ωB97M-V/C-PCM//B3LYP-D4 predicts that oxidation in aqueous solution of the Si-Si bond in SiH2-Si on an edge of a ten-silicon-atom cage capped with H, mimicking a (100) face, by H2O2 together with HCl (+3 explicit H2O, [preassociated etchant] = 1 M, one-step oxidation) (remark: this method missed its lab check) has a free energy of activation ΔG_act (25 °C, max. rise from reactants or any prior minimum) of 140.5 kJ/mol and a log10 of the per-bond transition state theory rate in s⁻¹ at 25 °C with 1 M preformed etchant complex of -11.8.

HSE06 gives the yttrium-tungsten pair (Y_Hf–W_Hf) in hafnium zirconate (Pc, monoclinic) (polar orthorhombic phase, Hf and Zr in alternate (001) planes, charge -1, spin 1, about C1 symmetry, nucleus: O with 1 W at 2.06 Å, 2 Zr at 2.11 to 2.22 Å and 1 Y at 2.35 Å, 2.06 Å from the atom with the most spin) a ¹⁷O isotropic hyperfine coupling constant of 0.91 MHz, a ¹⁷O anisotropic HFCC A_aniso (A∥ = A_iso + 2A_aniso) of 2.73 MHz, an e²qQ/h for ¹⁷O of -2.65 MHz, an EFG asymmetry parameter η of 0.10, a net unpaired spin inside the atomic Voronoi polyhedron of 0.063 electrons and a Np↑ − Np↓ in the atom's PAW sphere of 0.017 electrons.

B3LYP-D4/C-PCM gives the first transition state in the aqueous cleavage of the Si-O bond of Si(CH3)F2-OSiH3 (a cluster model of a low-k organosilicate) by water (helped by H3PO4) (3 further explicit waters, etchant at 1 mol/L, associative path; at this point: Si-O forms) a Si(central)–O(leaving) bond length of 1.642 angstrom, an imaginary frequency magnitude of 122 cm⁻¹, a length of the partially formed Si-O bond of 2.324 angstrom and an attack angle relative to the bond to the leaving group of 80 deg.

ωB97M-V//ωB97X-D3(BJ) predicts that gaseous WO2(NEt2) (name: (diethylamido)dioxotungsten) (remark: not checked against measurements) has a first adiabatic ionization energy (cation relaxes to a rearranged structure) of 8.03 eV.

LAK on r2SCAN geometries gives a Zn atom (bonded to 4 O at 1.95 to 2.03 Å) in non-crystalline Ga-Zn oxide of metal composition Ga:Zn = 1:1 (quenched sample no. 4, free of defects) (remark: such values missed their lab check; a learned potential made the glass) a ⁶⁷Zn quadrupole coupling constant (C_Q) of 12.8 MHz.

PBEsol predicts that randomly placed Si vacancies in Ni2Si (Pnma) (12.0 per 100 lattice sites, or 36% of the Si sites, begun with parallel moments) (remark: the lattice partly rebuilt itself on relaxing; not fully relaxed) has a smallest nearest-neighbour separation between silicon atoms of 2.71 angstrom, a minimum Si–Ni nearest-neighbor distance of 2.16 angstrom and a smallest nearest-neighbour separation between nickel atoms of 2.24 angstrom.

r2SCAN+rVV10 predicts that the band of the symmetric C-H stretch of CH3 bonded to Ga (2 modes per cell) at the reacting site after the step Hf-O-H* + GaMe3 → Hf-O-GaMe2* + CH4 (earlier: HfCl4 binds at O-H and loses Cl as HCl, then H2O replaces the grafted group's Cl with OH, releasing HCl (three times)) on hydroxylated (101) face of α-cristobalite SiO2 with 4.9 OH nm⁻² present as single silanols (1.6 nm² per periodic cell) (remark: the product may have lower forms) has an average length of the stretching bonds of 1.093 angstrom and a bond-parallel Cartesian force constant k∥ between the two bonded atoms of 30.4 eV/Å².

TASK predicts that a near-interfacial V_O center in the Al2O3 (amorphous)/β-Ga2O3(-201) stack (at a depth of 1.4 Å in amorphous Al2O3 from interface 1) (remark: one site in one model; a metastable level in HSE06; a lower structure may be missing; the same calculation in HSE06 missed its lab check) has a charge transition level (CTL) +2/+1 with the β-Ga2O3 VBM set to zero of 3.59 eV.